Calculated properties

Calculations on K substituting for La in T′-La2CuO4 (I4/mmm) (1 in 10) with DFT-HSE06 (remark: doubtful: it includes the strain energy of another functional's geometry) yield a substitutional energy of 10.03 eV.
With MACE-MPA-0 (machine-learned potential), we obtain for a Mn-for-Pd substitution in B2 PdAl (Pm-3m) (1 out of 16) a substitutional energy of 1.30 eV.
Calculations on a P-for-N substitution (next to 2 Si and 2 Sn) in Sn3GeSi2N8 (R3m) (1 out of 16) with DFT-r2SCAN yield a substitutional energy of 2.69 eV.
Calculations on a Mg-for-Mo substitution in MoB (molybdenum monoboride) (C2/c) (1 out of 14) with DFT-PBEsol yield a substitutional energy of 1.19 eV.
Calculations on a Sb-for-P substitution (site 3 of 3) in Al4NP3 (R3m) (1 out of 12) with PBEsol+D3(BJ) (remark: doubtful: it includes the strain energy of another functional's geometry) yield a substitutional energy of 2.10 eV.
Calculations on an In-for-Sn substitution (site 3 of 3) in AuCu7Sn8 (P2/m) (1 out of 16) with DFT-r2SCAN yield a substitutional energy of -0.16 eV.
With rev-vdW-DF2, we obtain for Au substituting for Ag in AgAlO2 (P63/mmc) (1 in 8) (remark: doubtful: it includes the strain energy of another functional's geometry) a substitutional energy of 0.17 eV.
With DFT (LDA), we obtain for a Nb-for-vanadium substitution in Ti2V2GeSi (P4mm) (1 out of 8) (remark: doubtful: it includes the strain energy of another functional's geometry) a substitutional energy of 0.36 eV.
With r2SCAN+rVV10, we obtain for a Cu-for-As substitution in CdAs2 (cadmium diarsenide) (I4122) (1 out of 16) a substitutional energy of 1.82 eV.
Calculations on a P-for-Sb substitution in FrMnSb (P4/nmm) (1 out of 8) with DFT-PBEsol yield a substitutional energy of -0.57 eV.
Calculations on Mn substituting for Ta in wolframite-type ScTaO4 (P2/c) (1 in 8) with DFT-HSE06 yield a substitutional energy of 7.82 eV.
Calculations on Co substituting for Ni in V6IrNi (Pm-3) (1 in 4) with PET-OMat-S (machine-learned potential) yield a substitutional energy of -0.07 eV.